First-principles data

| formula | space group | theory | calculated bandgap [eV] |
|---|---|---|---|
| TlGe3SbTe5 | R3m | HSE06 hybrid DFT | 0.57 |
| ordered Hg0.2Cd0.4Zn0.4Se | I-4m2 | HSE06 hybrid DFT | 1.23 |
| Ca2WO5 | P21/c | HSE06 hybrid DFT | 4.37 |
| ordered ZnSe0.2S0.8 | I-4m2 | G0W0 with spin-orbit coupling | 3.36 |